Calculated properties

Calculations on an O atom (bonded to 1 In, 1 Ga and 1 Zn at 1.86 to 2.21 Å) in a-InGaZnO4 (low density, 4.75 g/cc) (defect-free, quenched sample 6) with r²SCAN with semicore states (remark: such values missed their lab check; a learned potential made the glass) yield a ¹⁷O QCC (C_Q) of 3.83 MHz.